- CuI (P4/nmm), sheet, 3 layers: GLLB-SC calculated lowest direct band-gap energy E_dir 3.478 eV [expt.: bulk CuI (F-43m): band gap 3.0 eV]
- (11-20) SiGe surface (R-3m), hydrogen-terminated film, 5.9 Å thick: GGA-PBE valence band maximum below the vacuum level 4.70 eV
- (0001) intermetallic Mn3Ir surface (P6_3/mmc), film thickness 7.9 Å: r²SCAN (remark: doubtful) near-Fermi-level density of states (DOS, window half-width ≈ 0.2 eV) 1.074 states/eV per atom
- (10-10) wurtzite CuCl surface (P6_3mc), film thickness 13.2 Å: GGA-PBE (remark: doubtful: the cells may differ in a second way, such as a distortion that only some of them made, so their differences needn't come from the stated change) valence band maximum below the vacuum level 5.36 eV
- strontium magnesium hydride Sr2MgH6 (P-3m1), (10-10) surface plane, film thickness 14.1 Å: GGA-PBEsol calculated band gap 1.61 eV
- molybdenum aluminum carbide Mo3Al2C (P4_132), neutral vacancy on the Mo sublattice, pure-element reservoirs, 24-atom supercell: PET-MAD-S 1.6 (machine-learned potential) E_form 1.96 eV
- palladium nickel silicide PdNiSi2 (Pmn2_1), (010) surface plane, film thickness 10.7 Å: GGA-PBEsol work function 4.81 eV
- (010) Ti2SiGe surface (P-6m2), film thickness 3.5 Å: r²SCAN work function 4.53 eV